r²SCAN+rVV10 run on L21 ScAu2In, (111) facet finished: surface energy = 1.34 J/m²
DFT (r2SCAN) run on tetragonal Cd2SiTe4 (I-42m, #121), neutral V_Te defect, under tellurium-rich conditions finished: formation energy = 2.01 eV
r²SCAN+rVV10 run on tetragonal Ga2SiTe (I-42d, #122) finished: shear modulus = 36 GPa, Young's modulus = 89 GPa
DFT (r2SCAN) run on orthorhombic Zr3GeC (Cmcm, #63) finished: formation energy = -0.91 eV per atom
HSE06+D3 run on SrYScTe4 (Pnma) finished: volume = 30.7 Å³ per atom
DFT (r2SCAN) run on cubic ordered Mg0.75Zn0.25S (P-43m, #215), neutral V_S defect, under sulfur-rich conditions finished: formation energy = 4.53 eV
r²SCAN+rVV10 run on orthorhombic GaO (gallium(II) oxide) (Imm2, #44) finished: volume = 15.1 Å³ per atom
DFT (r2SCAN) run on InGa2AlO6 (Cm), neutral O vacancy finished: change of the net moment by a vacancy = 0.00 μB
DFT (r2SCAN) run on L12 FeNi3, (111) facet finished: work function = 5.05 eV
r²SCAN+U with 6 eV on Ni run on spinel nickel orthogermanate, element: O, u: Ni 6 finished: energy of a vacancy of O in a face = 2.38 eV
HSE06 with spin-orbit coupling run on Bi3OSe3 (P63/m) finished: calculated band gap = 0.00 eV
r²SCAN+U run on tetragonal CaV3O6 (P42/nmc, #137) finished: largest atomic moment = 1.60 μB, magnetisation = 0.56 T, size of the spin polarisation at Fermi level = 100 %, lead of parallel spins over the best other order = 11 meV per magnetic atom
hybrid DFT (HSE06) run on tetragonal Ba8ZrTi7O24 (I4mm, #107) finished: formation energy = -3.25 eV per atom
DFT (r2SCAN) run on orthorhombic BaRhAl4 (Pmma, #51) finished: formation energy = -0.58 eV per atom
DFT (r2SCAN) run on tetragonal Ga4GeSb2Te (I-42m, #121) finished: calculated band gap = 0.49 eV
r²SCAN+rVV10 run on YTiGe (I4/mmm) finished: surface energy of the lowest termination of the easiest face = 1.07 J/m², work function of the lowest termination of the easiest face = 2.51 eV
DFT (r2SCAN) run on orthorhombic HoNiSi2 (Cmcm, #63), (131) facet, NM calculation finished: surface energy = 1.47 J/m²
DFT (r2SCAN) run on orthorhombic BiMg2O4 (P2221, #17) finished: formation energy = -2.08 eV per atom
DFT (r2SCAN) run on Hf2ZrAlN (Cmcm) finished: formation energy = -1.08 eV per atom
r²SCAN+rVV10 run on orthorhombic Cu2MnTe3 (Pmmn, #59) finished: largest atomic moment = 3.81 μB, magnetisation = 0.28 T, size of the spin polarisation at Fermi level = 61 %, lead of parallel spins over the best other order = 44 meV per magnetic atom
r²SCAN+rVV10 run on trigonal PbTb2I2 (P-3m1, #164) (remark: 4f moments left out) finished: magnetic moment = 0.00 μB per atom
DFT (r2SCAN) run on monoclinic Cu2HgSiSe3S (Cm, #8) finished: bulk modulus = 69 GPa
r²SCANh run on monoclinic LiCu15Mo8O32 (C2, #5) finished: calculated band gap with spin-orbit coupling = 2.26 eV, density = 4.52 g/cm³, energy above competing phases = 62 meV/atom
DFT (r2SCAN) run on Ga3AlP4 (I-42m) finished: magnetic moment = 0.00 μB per atom
r²SCAN+rVV10 run on triclinic Cs8Au8CrI15Br8 (P1, #1) finished: calculated band gap = 0.00 eV
DFT (r2SCAN) run on tetragonal Ti8CO4 (P-4m2, #115) finished: volume = 11.5 Å³ per atom
the study of a defect (r²SCAN, against HSE06's band edges) run on enargite-type copper selenophosphate, C_i defect finished: defect's formation energy in mid-gap, under the growth that favours it = 3.34 eV, interstitial's formation energy in mid-gap, from its element = 3.34 eV
DFT (r2SCAN) run on monoclinic LuBi7V24O72 (C2, #5) finished: formation energy = -2.33 eV per atom
DFT (r2SCAN) run on tetragonal Sc2MgRh4Ge3 (P-4m2, #115), (112) facet finished: surface energy = 1.09 J/m²
DFT (r2SCAN) run on tetragonal HfIr2 (I41/amd, #141) finished: bulk modulus = 263 GPa
DFT (r2SCAN) run on antiperovskite Ti3InC (Pm-3m, #221) finished: volume = 15.2 Å³ per atom
r²SCAN+rVV10 run on tetragonal Ta5Te2 (I4/mmm, #139) finished: density = 12.99 g/cm³, energy above competing phases = -4 meV/atom, cohesive energy = 6.82 eV/atom, states at Fermi level = 0.54 per eV per atom